Calculated properties

[AMSET (on HSE06's bands)] orthorhombic YInSe3 (Pnma, #62), wavelength: 980, thickness: 1500, diameter: 20, bias: 2, gap: HSE06, bands: hse06: electron mobility in the photodiode = 59.0 cm²/(V s), hole drift mobility in the photodiode = 8.6 cm²/(V s)
[AMSET (on r²SCAN's bands)] orthorhombic Ca2SnO4 (Pbam, #55): electron mobility in the photodiode = 99.6 cm²/(V s), hole drift mobility in the photodiode = 3.7 cm²/(V s)
[a device simulation on DFT inputs] triclinic CeHf7O16 (P1, #1), wavelength: 248, thickness: 2000, diameter: 80, bias: 5, gap: HSE06, bands: semilocal, electron mobility: 1 (remark: with an input set by hand): electron mobility in the photodiode = 1.0 cm²/(V s)
[AMSET (on r²SCAN's bands)] KSc(SO4)2 (C2/m), wavelength: 160, thickness: 2000, diameter: 80, bias: 5, gap: HSE06, bands: semilocal: electron mobility in the photodiode = 1.4 cm²/(V s), hole drift mobility in the photodiode = 1.2 cm²/(V s)